Crystal, Symmetry, Case, Method, Substitution energy [eV]
ZrRuRhGa, F-43m, "Hf substituting for Zr, 1 in 8", MACE-MPA-0 (machine-learned potential), -0.3